monoclinic Zn$_{2}$Ga$_{2}$N$_{2}$SO (Pm) / vdW-DF-cx / ΔH$_{mix}$ relative to ZnGaNO (Pmc21) and ZnGaNS (Pmc21): 71.46 meV atom⁻¹